ordered W0.5Mo0.5Co3 (P-6m2, No. 187) / r2SCAN+rVV10 (remark: doubtful: it includes the strain energy of another functional's geometry) / formation energy from the elements 0.1 eV/atom